DFT results

NaClO4 [F-43m, No. 216] by DFT-PBE -> total magnetic moment per atom 0.0 μB per atom
LiFe3O5 [Cc, No. 9] by DFT-PBE -> total magnetic moment per atom 0.0 μB per atom
Lu2ScCoC4 [Immm, No. 71] by DFT-r2SCAN -> formation energy per atom -0.4 eV/atom
Ba3BiFe2O9 [Pnnm, No. 58] by r2SCAN+U (remark: the magnetic order is undecided) -> largest atomic magnetic moment 3.84 μ_B, magnetization 0.05 T, magnitude of the spin polarization at the Fermi level 85 %
NaBa2O [Cmme] by DFT-PBEsol -> formation energy per atom -1.3 eV/atom
CaBi3 [Cmcm, No. 63] by DFT-r2SCAN -> total magnetic moment per atom 0.0 μB per atom
LaRu2B2 [Fddd, No. 70] by DFT-r2SCAN -> cell volume per atom 15 Å3/atom
zinc-blende CdS [F-43m] by DFT-r2SCAN -> optical dielectric constant calculated with r2SCAN 5.50; vs lab value: electronic permittivity = 5.27 (zincblende)
Fe5CoP2 [P1, No. 1] by DFT-r2SCAN -> ρ_calc 7.39 g/cc, decomposition energy ΔE_d (compound minus competing phases) 33 meV per atom, atomisation energy per atom 4.62 eV/atom, density of states at the Fermi level 0.64 per eV per atom
CsAgClF2 [I4/mcm, No. 140] by DFT-r2SCAN -> cell volume per atom 22 Å3/atom
Tl2PbHfS4 [C2/c, No. 15] by r2SCAN+rVV10 -> B_0 49 GPa
Ti2RuCuP2 [P-4m2, No. 115] by r2SCAN+rVV10 -> cell volume per atom 13 Å3/atom
Li4MgNi3O8 [R-3m, No. 166] by DFT-r2SCAN (remark: the magnetic order is undecided) -> total magnetic moment per atom 0.1 μB per atom
Pd8Au [I4/mmm] by DFT-r2SCAN -> cell volume per atom 15 Å3/atom
LiMn6Sb6 [P-62m, No. 189] by DFT-r2SCAN -> formation energy per atom -0.2 eV/atom
CsP2ON3 [Imma, No. 74] by r2SCAN+rVV10 -> total magnetic moment per atom 0.0 μB per atom
Li3As [P63/mmc, No. 194] by AFQMC on cohesion (against r2SCAN) -> change in cohesive energy on going from DFT to auxiliary-field QMC 0.08 eV/atom
K2PdBr4 [P4/mmm, No. 123] by DFT-PBE -> total magnetic moment per atom 0.0 μB per atom
P2O2Cl2F2 [P21/m, No. 11] by r2SCAN+D4 -> cell volume per atom 19 Å3/atom
RbSbAs [C2/m, No. 12] by r2SCAN+rVV10 -> cell volume per atom 35 Å3/atom
Ca3LuGeSi5 [Amm2] by DFT-PBE -> total magnetic moment per atom 0.0 μB per atom
Ca2Pd4GeAs [Pmn21, No. 31] by DFT-r2SCAN -> ρ_calc 7.34 g/cc, atomisation energy per atom 4.25 eV/atom, density of states at the Fermi level 0.302 per eV per atom
RbBaBi [P63/mmc] by r2SCAN+rVV10 -> rigidity modulus 15 GPa, tensile modulus 37 GPa
MgTi2O4 [I41/a, No. 88] by r2SCAN+U -> ρ_calc 3.89 g/cc, decomposition energy ΔE_d (compound minus competing phases) -23 meV per atom; vs lab value: MgTi2O4 (spinel, Fd-3m): density = 4.05 g/cm³ (pycnometry)
MgGaOBr2F [P-1] by r2SCAN+rVV10 -> formation energy per atom -2.0 eV/atom
Ti2VH6 [P-3m1, No. 164] by DFT-PBE -> ρ_calc 4.11 g/cc, decomposition energy ΔE_d (compound minus competing phases) 5 meV per atom, atomisation energy per atom 3.68 eV/atom, density of states at the Fermi level 0.52 per eV per atom
CsNiPO4 [Pna21] by r2SCAN+U -> ρ_calc 4.16 g/cc, decomposition energy ΔE_d (compound minus competing phases) 25 meV per atom
Na2GeB3 [R-3m, No. 166] by DFT-r2SCAN -> cell volume per atom 15 Å3/atom
Ba2NiTcO6 [Fm-3m] by DFT-HSE06 -> calculated electronic band gap 1.2 eV
Ba5PdAlPb [Fmmm, No. 69] by DFT-r2SCAN -> total magnetic moment per atom 0.0 μB per atom
Ca3AsI3 [I4132] by r2SCAN+rVV10 -> ρ_calc 4.04 g/cc, decomposition energy ΔE_d (compound minus competing phases) -20 meV per atom, atomisation energy per atom 3.77 eV/atom
CsBiO2 [C2/c] by DFT-r2SCAN -> cell volume per atom 25 Å3/atom